Computed values

According to RPBE, chlorine as an impurity at the asymmetrical 52.2° (3 $\bar{4}$ 0)//(2 $\bar{1}$1 10) boundary (Σ = 75) in b.c.c. molybdenum (lowest arrangement found, 2.69 solute atoms per nm²) (remark: not checked against measurements; the solute changed the boundary's structure) has a segregation energy per solute, mean, from its most favourable site in bulk Mo (negative if bound) of -2.85 eV.